Simulation summary

## gas-phase reaction GeH3Br → GeH3 + Br
PBE0-D3(BJ) results
Ge-Br distance to the leaving ligand in the reactant: 2.306 Å
total Wiberg-Mayer bond order to the leaving ligand: 0.94
relaxed force constant of the bond that breaks: 208 N/m
Bader charge on the leaving ligand in the reactant: -0.50 e
electronic dissociation energy to unrelaxed fragments: 361 kJ/mol